First-principles data

Crystal, Symmetry, System, Functional, Remark, Result
bixbyite In₂O₃, #206, "In-site vacancy complexed with a Ti dopant on an In site, charge -1, spin 1/2, on the In site with 6 O at a mean 2.18 Å and the In site with 6 O at a mean 2.19 Å, about C1 symmetry, nucleus: O with 3 In at 2.20 to 2.27 Å, with the most spin", DD-PBE0 on HSE06 geometries, this charge is never the stable one, isotropic hyperfine interaction with the oxygen-17 nucleus -47.2 MHz; ¹⁷O axial hyperfine parameter b with A∥ = a + 2b -125 MHz; ¹⁷O NQCC -14.0 MHz; spin density integrated over the atom's Voronoi cell 0.857 electrons
ZnGaInO₄, #10, "Au dopant on a Ga site, Ga and Zn ordered in rows, charge +1, spin 1/2, about Cs symmetry, nucleus: O with 1 Au at 1.98 Å and 3 In at 2.22 to 2.39 Å, 3.1 Å from the atom with the most spin", DD-PBE0 on HSE06 geometries, -, isotropic hyperfine interaction with the oxygen-17 nucleus -2.40 MHz; ¹⁷O axial hyperfine parameter b with A∥ = a + 2b -4.11 MHz; ¹⁷O NQCC -8.06 MHz; spin density integrated over the atom's Voronoi cell 0.011 electrons
monoclinic HfO₂, #14, "H interstitial complexed with a Sn dopant on a Hf site, charge 0, spin 1/2, about C1 symmetry, nucleus: O with 2 Hf at 2.02 to 2.10 Å and 1 Sn at 2.05 Å, 2.05 Å from the atom with the most spin", PBEsol on HSE06 geometries, this charge is never the stable one, isotropic hyperfine interaction with the oxygen-17 nucleus -63.6 MHz; ¹⁷O axial hyperfine parameter b with A∥ = a + 2b -10.4 MHz; ¹⁷O NQCC -2.19 MHz; spin density integrated over the atom's Voronoi cell 0.071 electrons
monoclinic ZrO2, P21/c, "F on O's site next to interstitial H, charge +1, spin 1/2, on the O site with 3 Zr at a mean 2.09 Å, about C1 symmetry, nucleus: O with 4 Zr at 2.17 to 2.25 Å, 2.21 Å from the atom with the most spin", PBEsol on HSE06 geometries, this charge is never the stable one, isotropic hyperfine interaction with the oxygen-17 nucleus 0.13 MHz; ¹⁷O axial hyperfine parameter b with A∥ = a + 2b -2.83 MHz; ¹⁷O NQCC -0.74 MHz; spin density integrated over the atom's Voronoi cell 0.037 electrons
α-quartz SiO2, P3221, "B on Si's site next to C on Si's site, charge 0, spin 1/2, about C1 symmetry, nucleus: O with 2 Si at 1.60 to 1.62 Å, 2.55 Å from the atom with the most spin", r2SCAN on HSE06 geometries, in a test radical the isotropic part was over 25% off the all-electron value, isotropic hyperfine interaction with the oxygen-17 nucleus -20.2 MHz; ¹⁷O axial hyperfine parameter b with A∥ = a + 2b -6.26 MHz
wurtzite ZnO, P63mc, "N on O's site next to a vacancy of O, charge +2, spin 1/2, about Cs symmetry, nucleus: O with 4 Zn at 1.96 to 2.00 Å, 3.17 Å from the atom with the most spin, mean of 2 alike", PBEsol on HSE06 geometries, -, isotropic hyperfine interaction with the oxygen-17 nucleus -7.89 MHz; ¹⁷O axial hyperfine parameter b with A∥ = a + 2b -9.50 MHz; ¹⁷O NQCC -0.88 MHz; spin density integrated over the atom's Voronoi cell 0.058 electrons
HfSiO4, I41/amd, "vacancy of O, charge -1, spin 1/2, about Cs symmetry, nucleus: O with 1 Si at 1.69 Å and 2 Hf at 2.09 to 2.23 Å, 3.94 Å from the atom with the most spin, mean of 2 alike", PBEsol on HSE06 geometries, this charge is never the stable one, isotropic hyperfine interaction with the oxygen-17 nucleus -12.7 MHz; ¹⁷O axial hyperfine parameter b with A∥ = a + 2b -1.53 MHz; spin density integrated over the atom's Voronoi cell 0.012 electrons
theta-Al₂O₃, -, "Al-site vacancy, charge 0, spin 3/2, on the Al site with 4 O at a mean 1.77 Å, about C2 symmetry, nucleus: O with 3 Al at 1.80 to 1.93 Å, 3.06 Å from the atom with the most spin, mean of 2 alike", HSE06, the ground state is unsure, isotropic hyperfine interaction with the oxygen-17 nucleus -16.9 MHz; ¹⁷O axial hyperfine parameter b with A∥ = a + 2b -26.6 MHz; ¹⁷O NQCC -6.77 MHz; quadrupole asymmetry parameter 0.43; spin density integrated over the atom's Voronoi cell 0.486 electrons; s-orbital spin population in the atom's PAW sphere 0.010 electrons
rutile TiO2, P42/mnm, "interstitial H next to interstitial H, charge 0, spin 1, about C1 symmetry, nucleus: O with 3 Ti at 1.87 to 2.02 Å, 2.02 Å from the atom with the most spin, mean of 2 alike", HSE06, -, isotropic hyperfine interaction with the oxygen-17 nucleus 3.02 MHz; ¹⁷O axial hyperfine parameter b with A∥ = a + 2b -1.44 MHz; spin density integrated over the atom's Voronoi cell 0.015 electrons; s-orbital spin population in the atom's PAW sphere -0.001 electrons; p-orbital spin population in the atom's PAW sphere -0.007 electrons